[rev-vdW-DF2] Ta(N(CH3)2)3/TaSi2(10-12) (Si-terminated): q_ads (Bader) = -0.37 e, adsorption-induced work function shift Δφ for a surface area of 2.04 nm² per adsorbate = -0.95 eV, upper end of the adsorbate's harmonic vibrational spectrum = 3026 1/cm
[LDA] layered hexagonal polymorph of GaN (kept unbuckled) with scandium on 25% of all metal sites (those of one basal plane filled before the adjacent plane is started), supercell of Ga36Sc12N48, σij = 0 for all components: cell length a = 3.420 angstrom, c = 4.429 angstrom
[HSE06 (partly with r2SCAN force constants) + T-matrix and Boltzmann transport] monoclinic HfO2 in P21/c, As on O's site, threefold O site, charge -1, As relaxed off the site, no free-carrier scattering, 1e20 defects/cm³ (remark: the same calculation in r2SCAN missed its lab check on dopants that give free carriers; the host's anharmonic force constants fit less well than usual): avg. phonon-defect scattering rate (ΔM only, f = 1.5 THz) = 0.17 ns⁻¹, avg. phonon-defect scattering rate (ΔM only, f = 2 THz) = 0.68 ns⁻¹, avg. phonon-defect scattering rate (ΔM only, f = 3 THz) = 18 ns⁻¹, avg. phonon-defect scattering rate (ΔM only, f = 4 THz) = 14 ns⁻¹, avg. phonon-defect scattering rate (ΔM only, f = 6 THz) = 26 ns⁻¹, avg. phonon-defect scattering rate (ΔM only, f = 8 THz) = 40 ns⁻¹
[r2SCAN+rVV10] clean (110) surface of tungsten, reaction Ru(EtCp)2 → C14H17Ru* + H* (by C-H scission; Ru(EtCp)2 = bis(ethylcyclopentadienyl)ruthenium) at a full inhibitor layer of trimethoxy(propyl)silane (bound by Si(nPr)(OMe)3 → SiC5H13O2* + CH2O* + ½ H2; 2.0 per nm²), less one molecule per cell,, cell footprint 1.48 nm² (remark: not checked against measurements; the reference layer relaxed to a lower form): apparent barrier (transition state vs. separated reactants) = -1.53 eV, surface reaction barrier starting from the adsorbed state = 0.33 eV, change in transition-state energy due to the inhibitor (inhibited − uninhibited, most favorable site on each) = 2.49 eV, reaction energy with the products still adsorbed, referenced to the separated reactants = -2.64 eV